Simulation summary

crystal, space group, system, method, remark, result
dissociation of adsorbed AlH(CH3) into adsorbed Al(CH3) and H on the Al/Sc-terminated Al3Sc(111) surface, -, -, harmonic transition-state theory on r2SCAN+rVV10//rev-vdW-DF2, the same calculation in rev-vdW-DF2 missed its lab check on barriers; no saddle was found on the path, "log10 k_fwd (s⁻¹) at 200 °C 10.4; log10 k_fwd (s⁻¹) at 300 °C 11.0; log10 k_fwd (s⁻¹) at 400 °C 11.4; 300 °C reverse rate constant per site at unit coverages, log10(k/s⁻¹) 9.2"
Co(CH3N(CH2)CH2CH2N(CH3)CH3)Cl2(ads) on CoSi2(111) (Si termination), -, -, rev-vdW-DF2, -, net Bader charge of the adsorbate -1.47 e; Δφ on adsorption at 1.49 nm² per adsorbate -1.16 eV; highest adsorbate normal-mode frequency (harmonic approximation) 3063 cm^-1
Ni-terminated δ-Ni2Si(100) with Ge substituted for one Si atom 0.6 Å below the surface, -, axes b < a < c, BEEF-vdW on rescaled rev-vdW-DF2 geometries, the same calculation in rev-vdW-DF2 missed its lab check on pure metals, "solute segregation energy (zero at the corresponding site 3.5 Å deep, negative where this site is more stable) -0.58 eV"
clean Cu(111), -, "MoCl5 adsorbed on a full inhibitor layer of butylphosphonic acid (bound by BuPO3H2 → PC4H10O3* + ½ H2; 5.4 per nm²), less one molecule per cell,, 1.48 nm² cell", r2SCAN+rVV10, "the adsorbed precursor is ionized, so this holds only at about one per cell; the reference layer relaxed to a lower form", minimum Cl(molecule)–H(inhibitor) distance 2.59 Å; height of the precursor's Mo relative to the undisturbed layer's topmost non-H atom 0.6 Å; net charge of the adsorbed molecule by Bader charge analysis -0.69 e
interstitial O in amorphous In-Zn oxide (In:Zn = 1:1), -, "at a site where it rests at charge 0 as a peroxide ion, with O bonded to Zn at 1.99 Å, Zn at 2.16 Å, In at 2.21 Å, and O bonded to Zn at 2.12 Å, Zn at 2.19 Å, In at 2.30 Å, Fermi level at the conduction band minimum, against ½O2", HISS, "a learned potential made the glass; not checked against measurements, and a related check on crystals missed; a single hole may be bound too weakly; one site in one model", defect formation energy E^f[X^q] for q = -1 0.20 eV
the reaction CH2CN* → CH2* + CN* on Al/Co-terminated CoAl(110), -, -, harmonic transition-state theory on optB88-vdW//rev-vdW-DF2, the same calculation in rev-vdW-DF2 missed its lab check on barriers, "log10 k_fwd (s⁻¹) at 200 °C 1.3; log10 k_fwd (s⁻¹) at 300 °C 3.3; log10 k_fwd (s⁻¹) at 400 °C 4.8; 300 °C reverse rate constant per site at unit coverages, log10(k/s⁻¹) 3.1"
Cl occupying the oxygen site in amorphous 1:3:2 In-Ga-Zn oxide, -, "at an O site originally bonded to Ga at 1.82 Å, Zn at 1.99 Å, Zn at 2.00 Å, Zn at 2.02 Å", HSE06 (relaxed in HSE06), a learned potential made the glass; not checked against measurements; one site in one model; includes a lasting rearrangement of the glass, (−/+) charge transition level below the CBM -0.18 eV
gaseous SnCl2I, -, name: dichloroiodotin, CCSD(T)//ωB97X-D3(BJ), not checked against measurements, ionization energy without geometry relaxation 8.98 eV; ionization energy (adiabatic) 8.24 eV; electron affinity (adiabatic) 4.04 eV
surface reaction Ta(CH3)3(NH2)Cl2(ads) + H(ads) → Ta(CH3)2(NH2)Cl2(ads) + CH4(ads) on N-terminated ε-TaN(10-11), -, -, RPBE//rev-vdW-DF2, this method puts whole depositions too far uphill; a bond is so stretched that an adsorbate may be little more than its pieces; a pose with a barely broken bond is lower, reaction energy with each species adsorbed separately -2.08 eV
germanium, Fd-3m, "Ge-site Sn at the (111) ESF, charge 0", PBEsol on rescaled r2SCAN geometries (VASP), not checked against measurements, "segregation energy at the site closest to the fault plane (negative = bound) -0.011 eV; E_seg at the most stable site near the fault, negative for binding -0.027 eV"
hexagonal wurtzite AlN with compensating cation and N vacancies at sublattice site fractions of 4.17% and 4.17% respectively, -, "stress-free, Al46N46 cell", DFT-PBEsol, -, static relative permittivity εr normal to c at constant strain 8.13; static dielectric constant along c at fixed strain 10.54
tantalum cluster (n = 4) on a bare monoclinic-phase HfO2(-111) substrate, -, "lowest form found, unreacted with the surface", DFT-PBEsol, the same calculation in r2SCAN+rVV10 missed its lab check; rests on an intact structure that is metastable against reacting with the surface, "energy gain per atom on clustering of isolated adatoms (positive if clustering is favourable) 2.41 eV; binding energy of one atom to the rest of the adsorbed cluster, relative to an isolated adatom (positive if bound) 2.97 eV; fragmentation energy into adsorbed clusters of 2 and 2 atoms 4.23 eV"